DFT results

Within rev-vdW-DF2, In2Ge2O5 in P-3m1 is found to have an effective mass of electrons of 0.18 m_e.
SbSI (antimony sulfoiodide) in P21/m (-1% [100] uniaxial strain) was studied in PBE+D3(BJ), where its maximum first-shell I–neighbour separation r_max equals 3.370 angstrom and its average lateral strain equals 0.252 %.
In6N2As3Sb in P3m1 was studied in LAK, where its computed minimum direct band gap equals 0.518 eV.
CdCoO2 in R-3m (+2.4% biaxial strain in the (0001) plane) was studied in GGA-PBEsol, where its total magnetic moment per atom equals 0.76 Bohr magnetons per atom.
Within PBE+D3(BJ), ZrTe2 (zirconium ditelluride) in P-3m1 (biaxially strained by +3% in the (0001) plane) is found to have a lattice parameter along the a axis of 3.993 angstrom, a lattice parameter c of 6.448 angstrom, a density ρ of 6.460 g cm⁻³, an avg. NN distance rNN of 2.906 angstrom, a shortest Zr–neighbor distance in the first coordination shell of 2.906 angstrom and a maximum first-shell Zr–neighbour separation r_max of 2.906 angstrom. When unstrained ZrTe2 (P-3m1) is measured, the density is 6.38 g/cm³. When unstrained ZrTe2 (octahedral, P-3m1) is measured, a = 3.95, c = 6.63 Å (metal-rich sample).
PtAuGe2 in Pnnm (at the lattice parameters of PtCuGe2) was studied in GGA-PBE, where its density of states within about 0.2 eV of the Fermi energy equals 0.387 states/eV per atom.
Ge2C in P-3m1 was studied in GFN1-xTB (tight binding) (remark: without LO-TO splitting), where its top zone-centre optical mode equals 553 cm⁻¹.
A free-standing 2D crystal of MnNiCl4 was studied in HSE06 hybrid DFT, where its electron affinity equals 3.98 eV.
Within SevenNet-0 (machine-learned potential), Ge3N2P2 in Pm (biaxially strained by -2% in the (001) plane) is found to have an E_strain of 3.468 meV atom⁻¹ and a ⟨σ∥⟩ (tension positive) of -1.662 GPa.
ceria (CeO2) in Fm-3m (biaxially strained by +1% in the (111) plane) was studied in DFT-LDA (remark: doubtful), where its effective mass of electrons equals 3.35 m_e.
PbB2GeO6 in R-3 (biaxially strained by -1% in the (0001) plane) was studied in CHGNet 0.3.0 (machine-learned potential), where its E_strain equals 1.780 meV atom⁻¹ and its ⟨σ∥⟩ (tension positive) equals -2.384 GPa.
Mg6O5S in P2/m (-2.25% [010] uniaxial strain) was studied in HSE06@PBE, where its computed E_gap equals 2.96 eV.